Formula & Symmetry & Functional & Heat of formation [eV per atom] \\
\hline
CrMnAl$_2$ & P4/mmm & PET-OMat-S (machine-learned potential) & -0.13 \\
Mg$_4$SnSe$_2$Te$_3$ & R3m & PET-OMAD-S (machine-learned potential) & -0.85 \\